Simulation summary

r2SCAN+rVV10 predicts that Ba2GeTe2S2 (P21/m) has a density of 4.97 g/cm³, an energy relative to the most stable decomposition products of -23 meV atom⁻¹ and an atomisation energy per atom of 4.34 eV per atom.

DFT-r2SCAN gives Mn2Rh3Al (Cmmm) a density of 8.98 g/cm³, an energy relative to the most stable decomposition products of -2 meV atom⁻¹, an atomisation energy per atom of 5.09 eV per atom and an electronic DOS g(EF) of 0.39 per eV per atom.